Simulation summary

A-type praseodymium sesquioxide
functional: r2SCAN shifted to the HSE06 gap
real part of the refractive index at 589 nm with the electric field perpendicular to c: 2.08
c-axis refractive index at 589 nm: 2.05